First-principles data

- amorphous InGaZnO4, Zn atom (bonded to 6 O; to 5 O without the defect; 3.98 Å from the defect) at interstitial H (charge -1; as H on metal; nearest metals Zn at 1.7 Å, Zn at 1.8 Å, In at 2.2 Å, Zn at 2.5 Å and In at 3.2 Å): LAK on r²SCAN geometries (remark: such values missed their lab check; a learned potential made the glass; usually not the lowest form at this charge) nuclear quadrupole coupling constant C_Q of ⁶⁷Zn 9.6 MHz
- amorphous mixed oxide of indium, gallium and zinc in the atomic proportions 3:1:2, Zn atom (bonded to 4 O at 1.93 to 2.03 Å), quenched, defect-free, sample ID 2: LAK on r²SCAN geometries (remark: such values missed their lab check; a learned potential made the glass) nuclear quadrupole coupling constant C_Q of ⁶⁷Zn -14.3 MHz
- amorphous In-Zn oxide (In:Zn = 1:3), Zn atom (bonded to 3 O; to 4 O without the defect; 1.78 Å from the defect) at an O vacancy (charge 0; the missing O was bonded to 1 In and 3 Zn; nearest metals Zn at 1.8 Å, Zn at 1.8 Å, Zn at 1.8 Å, In at 2.2 Å and Zn at 3.1 Å): r2SCAN (remark: such values missed their lab check; a learned potential made the glass; includes a lasting rearrangement of the glass) nuclear quadrupole coupling constant C_Q of ⁶⁷Zn 15.8 MHz, asymmetry parameter η of the electric field gradient tensor 0.70
- amorphous mixed oxide of indium, gallium and zinc in the atomic proportions 4:2:3, Zn atom (bonded to 4 O at 1.91 to 2.00 Å), quenched, defect-free, sample ID 2: r²SCAN with semicore states (remark: such values missed their lab check; a learned potential made the glass) nuclear quadrupole coupling constant C_Q of ⁶⁷Zn 20.3 MHz
- amorphous In-Ga-Zn oxide (In:Ga:Zn = 1:1:4), Zn atom (bonded to 4 O; 3.86 Å from the defect) at an O vacancy (charge 0; the missing O was bonded to 1 Ga and 3 Zn; nearest metals Zn at 1.5 Å, Ga at 1.6 Å, Zn at 2.2 Å, Zn at 2.6 Å and Zn at 2.8 Å): r2SCAN (remark: such values missed their lab check; a learned potential made the glass; includes a lasting rearrangement of the glass) nuclear quadrupole coupling constant C_Q of ⁶⁷Zn 10.6 MHz, asymmetry parameter η of the electric field gradient tensor 0.61
- amorphous In-Zn oxide (In:Zn = 1:5), Zn atom (bonded to 4 O; 2.98 Å from the defect) at interstitial H (charge +1; as a hydroxyl; nearest metals Zn at 2.5 Å, Zn at 2.5 Å, Zn at 2.6 Å, Zn at 2.7 Å and Zn at 2.8 Å): r2SCAN (remark: such values missed their lab check; a learned potential made the glass; includes a lasting rearrangement of the glass) nuclear quadrupole coupling constant C_Q of ⁶⁷Zn 13.8 MHz, asymmetry parameter η of the electric field gradient tensor 0.21
- amorphous mixed oxide of indium, gallium and zinc in the atomic proportions 1:3:2, Zn atom (bonded to 4 O; 3.99 Å from the defect) at interstitial H (charge -1; as H on metal; nearest metals Zn at 1.6 Å, In at 2.1 Å, Ga at 2.4 Å, Ga at 3.1 Å and Ga at 3.2 Å): r2SCAN (remark: such values missed their lab check; a learned potential made the glass; usually not the lowest form at this charge; includes a lasting rearrangement of the glass) nuclear quadrupole coupling constant C_Q of ⁶⁷Zn -11.9 MHz, asymmetry parameter η of the electric field gradient tensor 0.61
- amorphous mixed oxide of indium, gallium and zinc in the atomic proportions 5:1:6, Zn atom (bonded to 4 O; 2.70 Å from the defect) at interstitial H (charge -1; as a hydroxyl; nearest metals In at 2.6 Å, Zn at 2.6 Å, In at 2.7 Å, Zn at 2.7 Å and In at 2.8 Å): HSE06 on r²SCAN geometries (remark: such values missed their lab check; a learned potential made the glass; the structure isn't a minimum in HSE06; it may ionize in a larger cell; metals trap two of the electrons, and in HSE06 such forms are almost never as stable as charge +1) nuclear quadrupole coupling constant C_Q of ⁶⁷Zn 39.8 MHz
- amorphous ternary oxide containing indium and zinc in a mole ratio of 1 to 1, Zn atom (bonded to 4 O; 2.49 Å from the defect) at an O vacancy (charge +2; the missing O was bonded to 3 In and 1 Zn; nearest metals In at 2.1 Å, Zn at 2.5 Å, In at 2.6 Å, In at 2.6 Å and In at 3.5 Å): HSE06 on r²SCAN geometries (remark: such values missed their lab check; a learned potential made the glass; includes a lasting rearrangement of the glass) nuclear quadrupole coupling constant C_Q of ⁶⁷Zn 39.0 MHz
- amorphous mixed oxide of indium, gallium and zinc in the atomic proportions 5:1:3, Zn atom (bonded to 5 O; 3.91 Å from the defect) at an O vacancy holding one H (charge +1; as H on metal; the missing O was bonded to 2 In and 2 Zn; nearest metals Zn at 1.7 Å, In at 2.5 Å, In at 2.7 Å, Zn at 2.8 Å and Ga at 3.1 Å): LAK on r²SCAN geometries (remark: such values missed their lab check; a learned potential made the glass; includes a lasting rearrangement of the glass) nuclear quadrupole coupling constant C_Q of ⁶⁷Zn -16.9 MHz
- amorphous mixed oxide of indium, gallium and zinc in the atomic proportions 1:1:2, Zn atom (bonded to 4 O; 3.44 Å from the defect) at an O vacancy holding two H (charge 0; as two H on metals; the missing O was bonded to 3 In and 1 Zn; nearest metals In at 2.1 Å, Zn at 2.3 Å, In at 2.5 Å, In at 2.6 Å and Zn at 3.4 Å): LAK on r²SCAN geometries (remark: such values missed their lab check; a learned potential made the glass; includes a lasting rearrangement of the glass) nuclear quadrupole coupling constant C_Q of ⁶⁷Zn -16.6 MHz
- amorphous In-Ga-Zn oxide (In:Ga:Zn = 2:1:1), Zn atom (bonded to 5 O; 3.48 Å from the defect) at an O vacancy holding one H (charge -1; as H on metal; the missing O was bonded to 1 In, 1 Ga and 1 Zn; nearest metals Zn at 1.9 Å, In at 2.2 Å, Ga at 2.4 Å, Ga at 3.0 Å and Ga at 3.4 Å): HSE06 on r²SCAN geometries (remark: such values missed their lab check; a learned potential made the glass; metals trap two of the electrons, and in HSE06 such forms are almost never as stable as charge +1; includes a lasting rearrangement of the glass) nuclear quadrupole coupling constant C_Q of ⁶⁷Zn -11.7 MHz
- amorphous mixed oxide of indium, gallium and zinc in the atomic proportions 1:3:6, Zn atom (bonded to 3 O; 2.91 Å from the defect) at interstitial H (charge -1; as a hydroxyl; nearest metals Zn at 2.4 Å, Zn at 2.5 Å, Ga at 2.8 Å, Ga at 2.9 Å and Zn at 2.9 Å): LAK on r²SCAN geometries (remark: such values missed their lab check; a learned potential made the glass; it may ionize in a larger cell; metals trap two of the electrons, and in HSE06 such forms are almost never as stable as charge +1) nuclear quadrupole coupling constant C_Q of ⁶⁷Zn 50.8 MHz